Calculated properties

formula & space group & functional & theoretical band-gap energy [eV] \\
\hline
hexagonal Nb$_{3}$GaC$_{2}$ & P6$_{3}$/mmc & r2SCAN+rVV10 & 0.00 \\